Simulation summary

crystal  space group  functional  result
W₅Al  C2/m  r²SCAN  density 16.67 g/cm³; mean distance to the nearest neighbour 2.701 Å; lattice constant a 9.902 Å; lattice constant b 3.159 Å; lattice constant c 6.367 Å; β of the conventional cell 108.9 °
Zr2HfS4Se2  Cm  r2SCAN+D3(BJ)  density 5.072 g/cm³; mean distance to the nearest neighbour 2.573 Å; lattice constant a 19.18 Å; lattice constant b 3.693 Å; lattice constant c 5.981 Å; β of the conventional cell 90.13 °
CuCNO  P63mc  r²SCAN  density 3.605 g/cm³; mean distance to the nearest neighbour 1.350 Å; lattice constant a 3.200 Å; lattice constant c 10.96 Å; mean distance from the O site to its first shell of neighbours 1.254 Å
AuAlS₂  R3m  HSE  density 6.563 g/cm³; mean distance to the nearest neighbour 2.360 Å; lattice constant a 3.504 Å; mean distance from the Au site to its 4 nearest neighbours 2.677 Å